When the gas-phase reaction of Rh(CH₂CHCH₂)(CO) with SiH₂Cl₂ giving the oxidative-addition product Rh(CH₂CHCH₂)(SiH₂Cl)Cl(CO) is calculated with transition-state theory with Eckart tunneling on ωB97M-V//ωB97X-D3(BJ) (remark: this method missed its lab check on rates; part of the path wasn't followed, so the barrier may be higher; a lower saddle may exist; overstated, as the saddle lies below the reactants; may be far slower at low pressure), the log10 of the fraction of collisions leading to reaction at 100 °C (high-pressure limit) is 0.0, the log10 of the fraction of collisions leading to reaction at 200 °C (high-pressure limit) is -0.3, the log10 of the fraction of collisions leading to reaction at 300 °C (high-pressure limit) is -1.0 and the log10 of the fraction of collisions leading to reaction at 400 °C (high-pressure limit) is -1.7.

When the gas-phase abstraction Nb(CH3)3Cl2 + O → Nb(CH2)(CH3)2Cl2 + OH is calculated with transition-state theory with Eckart tunneling on ωB97M-V//ωB97X-D3(BJ) (remark: not checked against measurements; the pair may be trapped as a complex), the log10 of the fraction of collisions leading to reaction at 100 °C (high-pressure limit) is -3.8, the log10 of the fraction of collisions leading to reaction at 200 °C (high-pressure limit) is -3.5, the log10 of the fraction of collisions leading to reaction at 300 °C (high-pressure limit) is -3.2 and the log10 of the fraction of collisions leading to reaction at 400 °C (high-pressure limit) is -3.0.

When Ni(acac)2 + SiH₂Cl₂ → Ni(SiHCl₂)(acac) + Hacac (gas-phase silylation) (Hacac: acetylacetone (enol), acac: acetylacetonate) is calculated with transition-state theory with Eckart tunneling on ωB97M-V//ωB97X-D3(BJ) (remark: not checked against measurements; a ground state's spin is unsure; needs a change of spin, so may be far slower), the log_10 P_rxn per collision (triplet PES, T = 100 °C, high-pressure limit) is -23.5, the log_10 P_rxn per collision (triplet PES, T = 200 °C, high-pressure limit) is -19.8, the log_10 P_rxn per collision (triplet PES, T = 300 °C, high-pressure limit) is -17.4 and the log_10 P_rxn per collision (triplet PES, T = 400 °C, high-pressure limit) is -15.7.

When the gas-phase protolysis Ru(acac)3 + HCl → Ru(acac)2Cl + Hacac (Hacac: acetylacetone (enol), acac: acetylacetonate) is calculated with transition-state theory with Eckart tunneling on ωB97M-V//ωB97X-D3(BJ) (remark: this method missed its lab check on rates), the log10 of the fraction of collisions leading to reaction at 100 °C (high-pressure limit) is -15.3, the log10 of the fraction of collisions leading to reaction at 200 °C (high-pressure limit) is -13.0, the log10 of the fraction of collisions leading to reaction at 300 °C (high-pressure limit) is -11.6 and the log10 of the fraction of collisions leading to reaction at 400 °C (high-pressure limit) is -10.5.

When the gas-phase oxidative addition WCp2 + PH3 → WH(PH2)Cp2 is calculated with transition-state theory with Eckart tunneling on ωB97M-V//ωB97X-D3(BJ) (remark: this method missed its lab check on rates; needs a change of spin, so may be far slower; may be far slower at low pressure; a path in another spin may be far faster; strong spin-orbit coupling is left out), the log_10 P_rxn per collision (triplet PES, T = 100 °C, high-pressure limit) is -19.4, the log_10 P_rxn per collision (triplet PES, T = 200 °C, high-pressure limit) is -16.1, the log_10 P_rxn per collision (triplet PES, T = 300 °C, high-pressure limit) is -13.8 and the log_10 P_rxn per collision (triplet PES, T = 400 °C, high-pressure limit) is -12.3.

When the gas-phase protolysis W(OH)2F4 + H2O → W(OH)3F3 + HF is calculated with transition-state theory with Eckart tunneling on ωB97M-V//ωB97X-D3(BJ) (remark: this method missed its lab check on rates), the log10 of the fraction of collisions leading to reaction at 100 °C (high-pressure limit) is -13.7, the log10 of the fraction of collisions leading to reaction at 200 °C (high-pressure limit) is -12.1, the log10 of the fraction of collisions leading to reaction at 300 °C (high-pressure limit) is -11.1 and the log10 of the fraction of collisions leading to reaction at 400 °C (high-pressure limit) is -10.3.

When SiCl₂F₂ + HF → SiClF₃ + HCl (gas-phase protonolysis) is calculated with transition-state theory with Eckart tunneling on ωB97M-V//ωB97X-D3(BJ) (remark: this method missed its lab check on rates), the log10 of the fraction of collisions leading to reaction at 100 °C (high-pressure limit) is -18.2, the log10 of the fraction of collisions leading to reaction at 200 °C (high-pressure limit) is -15.2, the log10 of the fraction of collisions leading to reaction at 300 °C (high-pressure limit) is -13.2 and the log10 of the fraction of collisions leading to reaction at 400 °C (high-pressure limit) is -11.8.

We ran transition-state theory with Eckart tunneling on ωB97M-V//ωB97X-D3(BJ) on the gas-phase formation of HfH₂(CH₃O)₂ and SiH₃OCH₃ from HfH(CH₃O)₃ and SiH₄ via ligand exchange (remark: not checked against measurements) and found that its log10 of the fraction of collisions leading to reaction at 100 °C (high-pressure limit) is -11.9, its log10 of the fraction of collisions leading to reaction at 200 °C (high-pressure limit) is -9.8, its log10 of the fraction of collisions leading to reaction at 300 °C (high-pressure limit) is -8.7 and its log10 of the fraction of collisions leading to reaction at 400 °C (high-pressure limit) is -8.0.